DFT results

According to r2SCAN, monoclinic CoMn<sub>2</sub>S<sub>4</sub> [C2/m] has a vibrational free energy at 50 K of 36 meV atom⁻¹, a vibrational free energy at 100 K of 34 meV atom⁻¹, a vibrational free energy at 200 K of 18 meV atom⁻¹, a vibrational free energy at 298 K of -8 meV atom⁻¹, a vibrational free energy at 600 K of -129 meV atom⁻¹ and a vibrational free energy at 1000 K of -349 meV atom⁻¹.